Q: What does r2SCAN+rVV10 give for an O DB (two Hf backbonds) + H near the a-HfO<sub>2</sub>/ML-MoS<sub>2</sub> interface (1.4 Å from interface 2 on the amorphous HfO<sub>2</sub> side) (remark: one site in one model; shallow levels aren't counted; a lower structure may be missing)?
A: The stable charge across the gap of monolayer MoS2 is 0.00 e.

Task: estimate the TASK result for near-interface V_O, amorphous Al<sub>2</sub>O<sub>3</sub> on 1L MoS<sub>2</sub> (distance to interface 1 = 2.1 Å, in a-Al<sub>2</sub>O<sub>3</sub>, Al coordination number 3) (remark: one site in one model; shallow levels aren't counted; a nearby site is lower; a lower state of another sort isn't counted; includes a wider rearrangement of the stack; a lower structure may be missing).
Answer: stable charge across the gap of monolayer MoS2 2 e